Simulation summary

HSE06 predicts that a Sc-for-Si substitution next to an O-for-C substitution in 4H-silicon carbide (4H polytype, charge 0, spin 1/2, on the hexagonal site of C and the quasi-cubic site of Si, about C1 symmetry, nucleus: C with 4 Si at 1.86 to 1.89 Å, 1.86 Å from the atom with the most spin, the higher in isotropic coupling's size of 2 such) has a ¹³C hyperfine A-tensor eigenvalue closest to zero of 18.1 MHz, a ¹³C hyperfine principal value A$_2$ (intermediate in magnitude) of 18.2 MHz, a largest-magnitude principal value of the ¹³C hyperfine tensor of 34.2 MHz and a part of the ¹³C hyperfine constant a$_{iso}$ due to core-electron spin polarization of -4.33 MHz. HSE06 gives Ag on C's site in C in Fd-3m (charge +1, spin 1, about C3v symmetry, nucleus: C with 4 C at 1.52 to 1.55 Å, 2.27 Å from the atom with the most spin, mean of 6 alike) a ¹³C hyperfine A-tensor eigenvalue closest to zero of 14.3 MHz, a ¹³C hyperfine principal value A$_2$ (intermediate in magnitude) of 14.3 MHz, a largest-magnitude principal value of the ¹³C hyperfine tensor of 21.5 MHz and a part of the ¹³C hyperfine constant a$_{iso}$ due to core-electron spin polarization of -2.11 MHz.